compound, space group, lab value, functional, remark, E_form [eV per atom]
WVCAs, No. 160, -, r2SCAN+rVV10, doubtful: it includes the strain energy of another functional's geometry, -0.24
ZnHgSeTe, No. 156, -, DFT (r2SCAN), -, -0.43
RuSi, No. 216, RuSi (phase not stated): formation enthalpy -15.9 kcal/mol (298 K), DFT (PBE), -, 0.29
SnAg2Au, No. 40, -, SevenNet-l3i5 (machine-learned potential), -, -0.04
AlGa2SbAs2, No. 156, -, DFT (PBE), -, -0.29
NaBaCeNbO6, F-43m, -, DFT (PBEsol), -, -2.86
TaPd5, F-43m, -, MACE-MPA-0 (machine-learned potential), -, -0.07
ordered W0.5Mo0.5Se2, No. 164, -, DFT (LDA), doubtful: it includes the strain energy of another functional's geometry, -0.66
ordered AlP0.5As0.5, No. 115, -, DFT (PBEsol), -, -0.50
Mo2TiHfSi4, No. 6, -, DFT (PBE), doubtful: it includes the strain energy of another functional's geometry, -0.51
WSnO5, No. 107, -, DFT (LDA), doubtful: it includes the strain energy of another functional's geometry, -2.00
ordered W0.25Mo0.75Te2, No. 44, -, r2SCAN+rVV10, doubtful: it includes the strain energy of another functional's geometry, -0.25
Hf4CN3, Pmmm, -, DFT (PBEsol), doubtful: it includes the strain energy of another functional's geometry, -1.76
Al2GaPAs2, No. 44, -, PBE+D4, doubtful: it includes the strain energy of another functional's geometry, -0.41
InGaSeTe, P4mm, -, DFT (PBEsol), -, -0.10
Cu2HOI, Pnma, -, DFT (PBEsol), -, -0.41